{"compound": "Si-I", "system": "substitutional Se next to an interstitial H atom, net spin 0 μB at charge +1 and 1 μB at charge 0", "method": "HSE06", "remark": "depends on the cell's size", "transition level above valence band (+1/0) [eV]": 1.11, "transition level below conduction band (+1/0) [eV]": 0.03}
{"compound": "[VO(OH)2(H2O)2](aq)", "system": "trigonal bipyramidal, doublet", "method": "B3LYP-D4/C-PCM with 12 explicit outer waters", "mean bond length from V to oxo [Å]": 1.609, "mean bond length from V to hydroxide [Å]": 1.916, "mean bond length from V to water [Å]": 2.052, "mean number of hydrogen bonds donated to the outer waters": 5.7, "mean number of hydrogen bonds accepted from the outer waters": 4.3}
{"compound": "InGaZnO4", "space_group": "P2/m", "system": "Sn on In's site next to interstitial O, Ga and Zn ordered in rows, charge +1, on the In site with 6 O at 2.15 to 2.21 Å and the O site with 1 Ga at 1.94 Å and 3 In at 2.21 to 2.23 Å, atom: O with 1 O at 1.45 Å, 1 Sn at 2.06 Å and 1 In at 2.14 Å, bonded to the defect's own O", "method": "HSE06 ΔSCF on r²SCAN geometries", "remark": "such values missed their lab check", "core-level O 1s binding-energy shift (relative to the same site in the perfect crystal) [eV]": 2.51, "core-level O 1s binding-energy shift (relative to the mean over O's sites in the perfect crystal) [eV]": 2.41}
{"compound": "α-cristobalite SiO2(101) at a surface fluorine density of 4.9 nm⁻²", "system": "ligand transfer F* + HCl → Cl* + HF, which hands Cl to a top Si atom (originally bonded to 3 O and 1 F), 1.63 nm² cell", "method": "r²SCAN+rVV10", "Cl-Si distance at the transition state (a bond that the reaction forms) [Å]": 2.34, "H-F distance at the transition state (a bond that the reaction forms) [Å]": 1.14, "H-Cl distance at the transition state (a bond that the reaction breaks) [Å]": 1.55, "F-Si distance at the transition state (a bond that the reaction breaks) [Å]": 1.86, "lower bound on the transition state's imaginary frequency [cm-1]": 468}
{"compound": "La2Si2O7 (amorphous)", "system": "reaction La-O + H2O → La-OH + H-O of one molecule with one La-O bond, at one 2.64 Å bond picked as typical, with the attacked La bonded to 8 O, and the leaving O to 1 Si and 3 La at angles of 94°, 98° and 113° to the bond", "method": "r²SCAN+rVV10", "remark": "a learned potential made the glass; other bonds change too", "zero-point correction to the energy of the molecule beside the bond before it reacts (relative to the free gas and the empty glass) [eV]": 0.13}
{"compound": "4H-SiC", "system": "Cl substituting for C next to an interstitial H atom, 4H polytype, charge 0, Cs symmetry", "method": "RPBE at r²SCAN's lattice", "bond length H-Si (at the defect) [Å]": 1.500}
{"compound": "pristine (-111) facet of m-HfO2", "system": "C atom (in C9H24HfN3; bonded to 3 H and C; C-C 1.53 Å; one of 2 alike) of the adsorbed product of the step Hf(NEtMe)4 → Hf(NEtMe)3* + NEtMe*, coverage 0.76 per nm²", "method": "PBEsol ΔSCF on r²SCAN+rVV10 geometries", "remark": "its lab check passed, but had no case like this; the product may have lower forms", "core-level C 1s binding energy (from the vacuum level of the adsorbate-free surface, calibrated to one measured line) [eV]": 290.28}
{"compound": "clean Cu(111) surface", "system": "Si2Cl6 adsorbed on a full inhibitor layer of butanethiol (bound by BuSH → C4H9S* + ½ H2; 6.1 per nm²), less one molecule per cell,, 1.48 nm² cell, gas at 10 Pa", "method": "transition-state theory on optB88-vdW//r²SCAN+rVV10", "remark": "not checked against measurements; with estimated vibrations", "log10 of the equilibrium fractional coverage by the intact molecule, ignoring reactions (400 °C)": -7.8}
{"compound": "atomic H adlayer on Mo(110)", "system": "1.12 nm² cell", "method": "RPBE//rev-vdW-DF2", "remark": "at best metastable in rev-vdW-DF2", "mean formation energy per adsorbate (22.3 per nm², against H2(g)) [eV]": -0.30, "mean formation energy per adsorbate (23.2 per nm², against H2(g)) [eV]": -0.26}
{"compound": "clean Ru(0001) surface", "system": "reaction [C5H6O2]H* + HfCpCl3 → [C5H6O2]Hf(C5H5)Cl2* + HCl (HfCpCl3 = trichloro(cyclopentadienyl)hafnium) at a full inhibitor layer of acetylacetone (enol) (bound by Hacac → C5H7O2* + ½ H2; 2.5 per nm²), 1.57 nm² cell", "method": "rev-vdW-DF2//r²SCAN+rVV10", "remark": "not checked against measurements", "reaction energy (from the separated reactants to the separated products) [eV]": 0.45}
{"compound": "Si2N2O", "space_group": "Cmc21", "system": "Cu on Si's site, charge -2, spin 1/2, about C1 symmetry, nucleus: Cu with 1 O at 1.85 Å and 3 N at 1.89 to 2.02 Å, part of the defect and with the most spin", "method": "DD-PBE0 on HSE06 geometries", "remark": "transition-metal guests' couplings missed their lab check; much of the isotropic part may be the PAW potential's error; the orbital term is left out, and may be large", "isotropic ⁶³Cu hyperfine coupling a [MHz]": -150}
{"compound": "Ir", "space_group": "Fm-3m", "system": "in compression along [110], other stresses relaxed", "method": "r²SCAN", "stiffness of the softest long-wavelength acoustic wave (at 8% compressive strain) [GPa]": 148.5, "stiffness of the softest long-wavelength acoustic wave (at 10% compressive strain) [GPa]": 123.8}